Calculations on a short-circuited W(110)/Hf0.5Zr0.5O2(001)/W(110) capacitor with a polar Pca2_1 film (8 cation planes, ordered alloy, coherently strained bcc W, abrupt single-domain, P (vs cubic fluorite) from bottom to top, O_i between cation planes 3 and 4 from the bottom, 1 per 79 Å², neutral cell) with LDA on r2SCAN+rVV10 geometries (remark: not checked against measurements) yield a defect formation energy of the additional O, from O2 at 0 K, without corrections of 0.92 eV.